Simulation summary

HfPtS<sub>2</sub>Se<sub>2</sub> (Cm, monoclinic); rVV10 (remark: doubtful); harmonic mean of the directional hole effective masses 0.602 mₑ
Fe<sub>3</sub>AlInSi<sub>3</sub> (P-1, triclinic), +2% biaxial strain in the (001) plane; PBEsol0 (remark: doubtful); calculated minimum direct energy gap 1.611 eV
orthorhombic inverse perovskite Ca<sub>3</sub>SiO (Pnma, orthorhombic), -0.5% biaxial strain in the (010) plane; PBEsol; E<sub>strain</sub> 0.515 meV/atom; direction-averaged in-plane stress σ<sub>ip</sub> (positive for tension) -0.708 GPa
L12 Fe<sub>3</sub>Ga, spins 120° order; LDA; total magnetic moment per atom 0.0 μB/atom